1. TiAl [P4/mmm], fluorine interstitial (F_i), F2 partial pressure of 1 bar, provided no compound precipitates: r2SCAN (remark: not checked against measurements; run without spin, though r2SCAN would give the crystal moments; beyond the dilute limit, so only a formal value) log₁₀ solubility of F (F/host atomic ratio) at 100 °C 23.2, log₁₀ solubility of F (F/host atomic ratio) at 400 °C 10.9, log₁₀ solubility of F (F/host atomic ratio) at 800 °C 5.3
2. TaN [P-62m], fluorine interstitial (F_i), p(HF) = p(H2) = 1 bar, assuming no compound formation: RPBE on rescaled r2SCAN geometries (remark: not checked against measurements) log₁₀ solubility of F (F/host atomic ratio) at 100 °C -36.5, log₁₀ solubility of F (F/host atomic ratio) at 400 °C -22.7, log₁₀ solubility of F (F/host atomic ratio) at 800 °C -16.2
3. Co [Fm-3m], bound vacancy–fluorine pair, ferromagnetic, equilibrium vacancy concentration, p(F2) = 1 bar, assuming no compound formation: RPBE (remark: not checked against measurements) log₁₀ solubility of F (F/host atomic ratio) at 100 °C -13.5, log₁₀ solubility of F (F/host atomic ratio) at 400 °C -8.6, log₁₀ solubility of F (F/host atomic ratio) at 800 °C -6.3
4. Ru [P6_3/mmc], fluorine interstitial (F_i), p(HF) = p(H2) = 1 bar, assuming no compound formation: PBEsol on rescaled r2SCAN geometries (remark: not checked against measurements) log₁₀ solubility of F (F/host atomic ratio) at 100 °C -90.8, log₁₀ solubility of F (F/host atomic ratio) at 400 °C -52.5, log₁₀ solubility of F (F/host atomic ratio) at 800 °C -34.7
5. Rh [Fm-3m], fluorine interstitial (F_i), F2 partial pressure of 1 bar, provided no compound precipitates: r2SCAN (remark: not checked against measurements) log₁₀ solubility of F (F/host atomic ratio) at 100 °C -36.7, log₁₀ solubility of F (F/host atomic ratio) at 400 °C -22.3, log₁₀ solubility of F (F/host atomic ratio) at 800 °C -15.6
6. PtAl2 [Fm-3m], fluorine interstitial (F_i), p(HF) = p(H2) = 1 bar, assuming no compound formation: r2SCAN+rVV10 on rescaled r2SCAN geometries (remark: not checked against measurements; a lower, broken-up form of the interstitial isn't counted) log₁₀ solubility of F (F/host atomic ratio) at 100 °C -16.1, log₁₀ solubility of F (F/host atomic ratio) at 400 °C -10.5, log₁₀ solubility of F (F/host atomic ratio) at 800 °C -7.8
7. ScAl [Pm-3m], fluorine interstitial (F_i), p(HF) = p(H2) = 1 bar, assuming no compound formation: RPBE on rescaled r2SCAN geometries (remark: not checked against measurements) log₁₀ solubility of F (F/host atomic ratio) at 100 °C -5.4, log₁₀ solubility of F (F/host atomic ratio) at 400 °C -4.7, log₁₀ solubility of F (F/host atomic ratio) at 800 °C -4.2
8. TiSi2 [Cmcm], fluorine interstitial (F_i), p(HF) = p(H2) = 1 bar, assuming no compound formation: r2SCAN+rVV10 on rescaled r2SCAN geometries (remark: not checked against measurements) log₁₀ solubility of F (F/host atomic ratio) at 100 °C -46.3, log₁₀ solubility of F (F/host atomic ratio) at 400 °C -27.7, log₁₀ solubility of F (F/host atomic ratio) at 800 °C -19.0
9. CuAl2 [I4/mcm], fluorine interstitial (F_i), p(HF) = p(H2) = 1 bar, assuming no compound formation: PBEsol on rescaled r2SCAN geometries (remark: not checked against measurements) log₁₀ solubility of F (F/host atomic ratio) at 100 °C -3.2, log₁₀ solubility of F (F/host atomic ratio) at 400 °C -3.9, log₁₀ solubility of F (F/host atomic ratio) at 800 °C -4.2
10. Ni [Fm-3m], fluorine interstitial (F_i), ferromagnetic, p(F2) = 1 bar, assuming no compound formation: r2SCAN on rescaled RPBE geometries (remark: not checked against measurements; this functional tends to overestimate metals' moments) log₁₀ solubility of F (F/host atomic ratio) at 100 °C -19.6, log₁₀ solubility of F (F/host atomic ratio) at 400 °C -12.8, log₁₀ solubility of F (F/host atomic ratio) at 800 °C -9.6
11. W [Pm-3n], fluorine interstitial (F_i), F2 partial pressure of 1 bar, provided no compound precipitates: r2SCAN+rVV10 on rescaled r2SCAN geometries (remark: not checked against measurements) log₁₀ solubility of F (F/host atomic ratio) at 100 °C -31.0, log₁₀ solubility of F (F/host atomic ratio) at 400 °C -19.2, log₁₀ solubility of F (F/host atomic ratio) at 800 °C -13.6
12. TaSi2 [P6_222], fluorine interstitial (F_i), F2 partial pressure of 1 bar, provided no compound precipitates: r2SCAN (remark: not checked against measurements) log₁₀ solubility of F (F/host atomic ratio) at 100 °C -17.1, log₁₀ solubility of F (F/host atomic ratio) at 400 °C -11.4, log₁₀ solubility of F (F/host atomic ratio) at 800 °C -8.6
13. Al3Sc [Pm-3m], fluorine interstitial (F_i), F2 partial pressure of 1 bar, provided no compound precipitates: RPBE on rescaled r2SCAN geometries (remark: not checked against measurements; beyond the dilute limit, so only a formal value) log₁₀ solubility of F (F/host atomic ratio) at 100 °C 17.7, log₁₀ solubility of F (F/host atomic ratio) at 400 °C 8.2, log₁₀ solubility of F (F/host atomic ratio) at 800 °C 3.9
14. Ti [P6_3/mmc], fluorine interstitial (F_i), p(HF) = p(H2) = 1 bar, assuming no compound formation: PBEsol on rescaled r2SCAN geometries (remark: not checked against measurements; beyond the dilute limit, so only a formal value) log₁₀ solubility of F (F/host atomic ratio) at 100 °C 6.1, log₁₀ solubility of F (F/host atomic ratio) at 400 °C 1.3, log₁₀ solubility of F (F/host atomic ratio) at 800 °C -0.8
15. TiAlN2 [I4_1/amd], fluorine interstitial (F_i), F on the N site with the host atom pushed off it, p(F2) = 1 bar, assuming no compound formation: r2SCAN (remark: not checked against measurements) log₁₀ solubility of F (F/host atomic ratio) at 100 °C -30.0, log₁₀ solubility of F (F/host atomic ratio) at 400 °C -18.6, log₁₀ solubility of F (F/host atomic ratio) at 800 °C -13.2
16. Al [Fm-3m], bound vacancy–fluorine pair, vacancies in thermal equilibrium, F2 partial pressure of 1 bar, neglecting compound formation: r2SCAN+rVV10 on rescaled r2SCAN geometries (remark: not checked against measurements; beyond the dilute limit, so only a formal value) log₁₀ solubility of F (F/host atomic ratio) at 100 °C 30.1, log₁₀ solubility of F (F/host atomic ratio) at 400 °C 15.3, log₁₀ solubility of F (F/host atomic ratio) at 800 °C 8.5
17. TiAl3 [I4/mmm], fluorine interstitial (F_i), p(HF) = p(H2) = 1 bar, assuming no compound formation: r2SCAN+rVV10 on rescaled r2SCAN geometries (remark: not checked against measurements) log₁₀ solubility of F (F/host atomic ratio) at 100 °C -21.4, log₁₀ solubility of F (F/host atomic ratio) at 400 °C -13.7, log₁₀ solubility of F (F/host atomic ratio) at 800 °C -10.1